Computed values

formula	space group	theory	remark	energy of mixing from Ge3Si and Ge3Sn in the Cm structure [meV/atom]
Ge9SnSi2	Cm, monoclinic	PBEsol+SOC	doubtful: it includes the strain energy of another functional's geometry	9.177